Simulation summary

With r2SCAN meta-GGA, we obtain for ScMg2Zr (P4/mmm) a field gradient Vzz (Sc) of -0.76 ×10²¹ V/m², a field gradient's asymmetry (Sc) of 0.00, a quadrupole coupling size (Sc) of 4.06 MHz, a highest NQR line (Sc) of 0.870 MHz, a field gradient Vzz (Mg) of -0.06 ×10²¹ V/m² and a field gradient's asymmetry (Mg) of 0.00.

Calculations on MgTi₄ (Immm, no. 71) with r2SCAN meta-GGA yield a field gradient Vzz (Mg) of 1.34 ×10²¹ V/m², a field gradient's asymmetry (Mg) of 0.08, a quadrupole coupling size (Mg) of 6.45 MHz and a highest NQR line (Mg) of 1.93 MHz.

With r2SCAN meta-GGA, we obtain for Na₃VO₃Se (R3c, no. 161) a field gradient Vzz (Na) of -0.95 ×10²¹ V/m², a field gradient's asymmetry (Na) of 0.09, a quadrupole coupling size (Na) of 2.39 MHz, a highest NQR line (Na) of 1.20 MHz, a field gradient Vzz (V) of 6.54 ×10²¹ V/m² and a field gradient's asymmetry (V) of 0.00.

With r2SCAN meta-GGA, we obtain for Ca2Al3 (Fdd2) a field gradient Vzz (Ca) of 0.71 ×10²¹ V/m², a field gradient's asymmetry (Ca) of 0.98, a quadrupole coupling size (Ca) of 0.698 MHz and a highest NQR line (Ca) of 0.134 MHz.

Calculations on LaIr₂GaGe (P4/nmm, no. 129) with r2SCAN meta-GGA yield a field gradient Vzz (La) of 3.86 ×10²¹ V/m², a field gradient's asymmetry (La) of 0.00, a quadrupole coupling size (La) of 19.2 MHz, a highest NQR line (La) of 4.12 MHz, a field gradient Vzz (Ga) of -2.94 ×10²¹ V/m² and a field gradient's asymmetry (Ga) of 0.00.

Calculations on C₃H₂F₃N (P2₁2₁2₁, no. 19) with r2SCAN+rVV10 yield a field gradient Vzz (N) of 1.40 ×10²¹ V/m², a field gradient's asymmetry (N) of 0.20, a quadrupole coupling size (N) of 0.691 MHz and a highest NQR line (N) of 0.553 MHz.

With r2SCAN meta-GGA, we obtain for Zr₅Ni (P4/mmm, no. 123) a field gradient Vzz (Ni) of -1.38 ×10²¹ V/m², a field gradient's asymmetry (Ni) of 0.00, a quadrupole coupling size (Ni) of 5.40 MHz and a highest NQR line (Ni) of 2.70 MHz.

With r2SCAN meta-GGA, we obtain for Sc₅Sn₂Ge₂ (Cmce, no. 64) a field gradient Vzz (Sn) of 15.2 ×10²¹ V/m², a field gradient's asymmetry (Sn) of 0.49, a field gradient Vzz (Ge) of 6.15 ×10²¹ V/m², a field gradient's asymmetry (Ge) of 0.24, a quadrupole coupling size (Ge) of 29.2 MHz and a highest NQR line (Ge) of 4.84 MHz.

With r2SCAN meta-GGA, we obtain for LaIrAuGa₂ (P4/nmm, no. 129) a field gradient Vzz (La) of 7.33 ×10²¹ V/m², a field gradient's asymmetry (La) of 0.00, a quadrupole coupling size (La) of 36.5 MHz and a highest NQR line (La) of 7.82 MHz.

With r2SCAN+rVV10, we obtain for Rb₃La₂YSe₆ (C2/m, no. 12) a field gradient Vzz (La) of 4.73 ×10²¹ V/m², a field gradient's asymmetry (La) of 0.01, a quadrupole coupling size (La) of 23.6 MHz, a highest NQR line (La) of 5.05 MHz, a field gradient Vzz (Y) of 1.08 ×10²¹ V/m² and a field gradient's asymmetry (Y) of 0.05.

With r2SCAN meta-GGA, we obtain for La₆CrGe₂S₁₄ (P1, no. 1) a field gradient Vzz (Cr) of -5.12 ×10²¹ V/m², a field gradient's asymmetry (Cr) of 0.09, a quadrupole coupling size (Cr) of 18.6 MHz and a highest NQR line (Cr) of 9.30 MHz.

Calculations on C₁₂H₁₀Co₂O₁₁S₂ (C2/c, no. 15) with r2SCAN+rVV10 yield a field gradient Vzz (Co) of 9.87 ×10²¹ V/m², a field gradient's asymmetry (Co) of 0.89, a quadrupole coupling size (Co) of 100 MHz, a highest NQR line (Co) of 19.6 MHz, a field gradient Vzz (S) of 15.6 ×10²¹ V/m² and a field gradient's asymmetry (S) of 0.41.

With r2SCAN meta-GGA, we obtain for ordered LaSn₀.₅Ge₀.₅ (P2₁/m, no. 11) a field gradient Vzz (Sn) of -17.9 ×10²¹ V/m², a field gradient's asymmetry (Sn) of 0.55, a field gradient Vzz (Ge) of -9.31 ×10²¹ V/m², a field gradient's asymmetry (Ge) of 0.09, a quadrupole coupling size (Ge) of 44.1 MHz and a highest NQR line (Ge) of 7.35 MHz.

With r2SCAN+U, we obtain for Fr₄NpF₁₀ (I4/m, no. 87) a field gradient Vzz (Fr) of 16.7 ×10²¹ V/m² and a field gradient's asymmetry (Fr) of 0.31.

Calculations on Sc6PtP2S3 (C2/m) with r2SCAN meta-GGA yield a field gradient Vzz (P) of -0.24 ×10²¹ V/m² and a field gradient's asymmetry (P) of 0.62.

With r2SCAN meta-GGA, we obtain for RbCON₄H (P1̄, no. 2) a field gradient Vzz (O) of 13.0 ×10²¹ V/m², a field gradient's asymmetry (O) of 0.75, a quadrupole coupling size (O) of 8.05 MHz, a highest NQR line (O) of 2.22 MHz, a field gradient Vzz (H) of 2.18 ×10²¹ V/m² and a field gradient's asymmetry (H) of 0.25.

With r2SCAN meta-GGA, we obtain for TbV₄Fe₈ (I4/mmm, no. 139) a field gradient Vzz (V) of 2.99 ×10²¹ V/m², a field gradient's asymmetry (V) of 0.61, a quadrupole coupling size (V) of 3.76 MHz and a highest NQR line (V) of 0.775 MHz.

With r2SCAN meta-GGA, we obtain for Rb2Zr6O13 (C2/m) a field gradient Vzz (Rb) of 5.37 ×10²¹ V/m², a field gradient's asymmetry (Rb) of 0.39, a quadrupole coupling size (Rb) of 17.3 MHz and a highest NQR line (Rb) of 8.88 MHz.

With r2SCAN+rVV10, we obtain for PdVTe₂ (Pmna, no. 53) a field gradient Vzz (Pd) of 3.07 ×10²¹ V/m², a field gradient's asymmetry (Pd) of 0.15, a quadrupole coupling size (Pd) of 49.1 MHz, a highest NQR line (Pd) of 14.6 MHz, a field gradient Vzz (V) of -1.79 ×10²¹ V/m² and a field gradient's asymmetry (V) of 0.05.

With r2SCAN meta-GGA, we obtain for Ba7Sn3O2 (Cmmm) a field gradient Vzz (O) of -1.81 ×10²¹ V/m², a field gradient's asymmetry (O) of 0.53, a quadrupole coupling size (O) of 1.12 MHz and a highest NQR line (O) of 0.319 MHz.

Calculations on Pd₃Pt₂Bi₂ (C2/m, no. 12) with r2SCAN meta-GGA yield a field gradient Vzz (Bi) of -7.65 ×10²¹ V/m², a field gradient's asymmetry (Bi) of 0.68, a quadrupole coupling size (Bi) of 78.1 MHz and a highest NQR line (Bi) of 12.5 MHz.

Calculations on Y₃Ru₂Ag (P4/mmm, no. 123) with r2SCAN meta-GGA yield a field gradient Vzz (Ru) of 3.33 ×10²¹ V/m², a field gradient's asymmetry (Ru) of 0.00, a quadrupole coupling size (Ru) of 37.0 MHz, a highest NQR line (Ru) of 11.1 MHz, a field gradient Vzz (Ag) of -3.82 ×10²¹ V/m² and a field gradient's asymmetry (Ag) of 0.00.

With r2SCAN meta-GGA, we obtain for BaInGaF₆ (P3m1, no. 156) a field gradient Vzz (Ba) of -0.32 ×10²¹ V/m², a field gradient's asymmetry (Ba) of 0.00, a quadrupole coupling size (Ba) of 1.81 MHz, a highest NQR line (Ba) of 0.905 MHz, a field gradient Vzz (In) of -1.29 ×10²¹ V/m² and a field gradient's asymmetry (In) of 0.00.

Calculations on KTeO₂Br (P2₁/m, no. 11) with r2SCAN meta-GGA yield a field gradient Vzz (Br) of 9.58 ×10²¹ V/m², a field gradient's asymmetry (Br) of 0.01, a quadrupole coupling size (Br) of 71.5 MHz and a highest NQR line (Br) of 35.8 MHz.

Calculations on La₂MnInS₅ (Cmc2₁, no. 36) with r2SCAN meta-GGA yield a field gradient Vzz (Mn) of 4.58 ×10²¹ V/m², a field gradient's asymmetry (Mn) of 0.36, a quadrupole coupling size (Mn) of 36.6 MHz, a highest NQR line (Mn) of 10.7 MHz, a field gradient Vzz (In) of 1.93 ×10²¹ V/m² and a field gradient's asymmetry (In) of 0.17.

With r2SCAN+U, we obtain for CaGa₂MoO₆ (C2/c, no. 15) a field gradient Vzz (Ca) of 3.22 ×10²¹ V/m², a field gradient's asymmetry (Ca) of 0.68, a quadrupole coupling size (Ca) of 3.18 MHz, a highest NQR line (Ca) of 0.648 MHz, a field gradient Vzz (Ga) of -4.57 ×10²¹ V/m² and a field gradient's asymmetry (Ga) of 0.80.

With r2SCAN meta-GGA, we obtain for Sr₅Ge₂N₆ (C2/c, no. 15) a field gradient Vzz (Ge) of 8.11 ×10²¹ V/m², a field gradient's asymmetry (Ge) of 0.80, a quadrupole coupling size (Ge) of 38.4 MHz and a highest NQR line (Ge) of 6.06 MHz.

Calculations on CsTl₂BS₃ (P2₁/m, no. 11) with r2SCAN+rVV10 yield a field gradient Vzz (B) of 2.33 ×10²¹ V/m², a field gradient's asymmetry (B) of 0.11, a quadrupole coupling size (B) of 2.29 MHz and a highest NQR line (B) of 1.15 MHz.

Calculations on CuGaMo₂O₈ (C2/c, no. 15) with r2SCAN meta-GGA yield a field gradient Vzz (Cu) of -0.91 ×10²¹ V/m², a field gradient's asymmetry (Cu) of 0.33, a quadrupole coupling size (Cu) of 4.82 MHz, a highest NQR line (Cu) of 2.45 MHz, a field gradient Vzz (Ga) of 2.49 ×10²¹ V/m² and a field gradient's asymmetry (Ga) of 0.67.

Calculations on SrCaMo2O8 (I-4m2) with r2SCAN meta-GGA yield a field gradient Vzz (Sr) of 5.59 ×10²¹ V/m², a field gradient's asymmetry (Sr) of 0.00, a quadrupole coupling size (Sr) of 41.2 MHz, a highest NQR line (Sr) of 6.87 MHz, a field gradient Vzz (Ca) of 1.69 ×10²¹ V/m² and a field gradient's asymmetry (Ca) of 0.00.

Calculations on NaLi₂GdBi₂ (P3̄m1, no. 164) with r2SCAN meta-GGA yield a field gradient Vzz (Na) of -0.185 ×10²¹ V/m², a field gradient's asymmetry (Na) of 0.01, a quadrupole coupling size (Na) of 0.466 MHz, a highest NQR line (Na) of 0.233 MHz, a field gradient Vzz (Li) of 0.047 ×10²¹ V/m² and a field gradient's asymmetry (Li) of 0.01.

With r2SCAN meta-GGA, we obtain for Sc₅Rh₂ (C2/c, no. 15) a field gradient Vzz (Rh) of 10.2 ×10²¹ V/m² and a field gradient's asymmetry (Rh) of 0.24.